According to r2SCAN, NiSi (Pnma) (MnP-type structure, axes b < a < c, in uniaxial strain normal to (001), lateral lattice held) (remark: past the first instability in r2SCAN) has a bond length d of the most stretched Ni–Ni pair at a tensile strain of 12% of 3.075 Å, a bond length d of the most stretched Ni–Ni pair at a tensile strain of 15% of 3.237 Å, a bond length d of the most stretched Ni–Ni pair at a tensile strain of 18% of 3.426 Å, a bond length d of the most stretched Ni–Ni pair at a tensile strain of 18.8% of 3.472 Å and a bond length d of the most stretched Ni–Ni pair at a tensile strain of 19.5% of 3.521 Å.